## U₆Ni [I4/mcm]
r²SCAN results
product of resistivity and electron mean free path along the least favourable axis: 18.6 ×10⁻¹⁶ Ω m²
spin polarization of the current: -1 %